DFT results

With rev-vdW-DF2, we obtain for a Bi-on-Te substitution (next to 3 Sb) in ScGe2SbTe5 (space group P3m1) (doped with 5% bismuth) a lattice constant a of 4.198 Å, a lattice constant c of 17.22 Å, a mean distance from the doped site to its 3 nearest neighbours of 3.020 Å and a change in volume per atom of 0.045 %.
Calculations on a neutral vacant Si site (site 8 of 10) in Ge2Si5 (space group P1) (Ge-rich case, periodic cell with 28 atoms) with GGA-PBEsol yield a formation energy of 3.14 eV.